Simulation summary

compound	symmetry	case	experiment	method	remark	result
Hf2ZrTiO8	P-4m2, no. 115	1 + 1 superlattice	-	PBEsol	-	density 8.146 g/cm³; mean distance to the nearest neighbour 2.022 Å; lattice constant a 3.520 Å; lattice constant c 10.27 Å; mean distance from Zr to its 4 nearest neighbours 2.047 Å; mean distance from Ti to its 4 nearest neighbours 1.983 Å
RuOs	P-6m2, no. 187	1 + 1 superlattice	-	PBEsol	-	density 17.76 g/cm³; mean distance to the nearest neighbour 2.652 Å; lattice constant a 2.710 Å; lattice constant c 4.282 Å; mean distance from Os to its 12 nearest neighbours 2.681 Å; mean distance from Ru to its 12 nearest neighbours 2.681 Å
Al2Ga2SbAs3	P3m1, no. 156	4 + 4 superlattice	-	r2SCAN	-	density 4.602 g/cm³; mean distance to the nearest neighbour 2.483 Å; lattice constant a 4.085 Å; lattice constant c 26.96 Å; mean distance from Ga to its 4 nearest neighbours 2.510 Å; mean distance from Al to its 4 nearest neighbours 2.513 Å
Li2TaNbO6	R3, no. 146	2 + 2 superlattice	-	PBE	-	density 5.874 g/cm³; mean distance to the nearest neighbour 1.940 Å; lattice constant a 5.189 Å; lattice constant c 27.92 Å; mean distance from Nb to its 3 nearest neighbours 1.901 Å; mean distance from Ta to its 3 nearest neighbours 1.913 Å
Ge4S2TeSe	Pm, no. 6	1 + 1 superlattice	-	PBEsol	-	density 5.372 g/cm³; mean distance to the nearest neighbour 2.589 Å; lattice constant a 6.729 Å; lattice constant b 3.909 Å; lattice constant c 6.981 Å; β of the conventional cell 109.1 °
Y2TaNbO8	P-4m2, no. 115	2 + 2 superlattice	-	PBEsol	-	density 5.532 g/cm³; mean distance to the nearest neighbour 2.007 Å; lattice constant a 3.988 Å; lattice constant c 21.88 Å; mean distance from Nb to its 6 nearest neighbours 1.993 Å; mean distance from Ta to its 6 nearest neighbours 1.998 Å
PdCl2 (palladium chloride)	C2/c, no. 15	-	PdCl2 (orthorhombic, Pnnm): density 4 g/cm³ (291 K)	rev-vdW-DF2	-	density 4.189 g/cm³; mean distance to the nearest neighbour 2.326 Å; lattice constant a 12.08 Å; lattice constant b 3.720 Å; lattice constant c 6.411 Å; β of the conventional cell 102.6 °
NiMn	P-6m2	-	-	PBEsol	doubtful	density 9.189 g/cm³; mean distance to the nearest neighbour 2.435 Å; lattice constant a 2.435 Å; lattice constant c 4.000 Å; mean distance from Mn to its 12 nearest neighbours 2.440 Å
MoWAl2N4	P3m1, no. 156	1 + 1 superlattice	-	PBEsol	-	density 7.308 g/cm³; mean distance to the nearest neighbour 1.903 Å; lattice constant a 2.984 Å; lattice constant c 11.48 Å; mean distance from W to its 4 nearest neighbours 2.082 Å; mean distance from Mo to its 4 nearest neighbours 2.050 Å
zinc-blende GaSb	F-43m	-	density 5.63 g/cm³ (zincblende, 300 K), a = 6.09 Å (cubic, single crystal)	PBE	-	density 5.300 g/cm³; mean distance to the nearest neighbour 2.691 Å; lattice constant a 6.214 Å; mean distance from Sb to its 4 nearest neighbours 2.691 Å
HfSnH4	R-3m, no. 166	-	-	r2SCAN	-	density 7.175 g/cm³; mean distance to the nearest neighbour 2.067 Å; lattice constant a 3.313 Å; lattice constant c 22.00 Å; mean distance from Sn to its 8 nearest neighbours 2.757 Å
MgZnCd2O4	Pmma, no. 51	2 + 2 superlattice	-	PBEsol	-	density 6.774 g/cm³; mean distance to the nearest neighbour 2.256 Å; lattice constant a 4.530 Å; lattice constant b 4.524 Å; lattice constant c 9.056 Å; mean distance from Zn to its 6 nearest neighbours 2.267 Å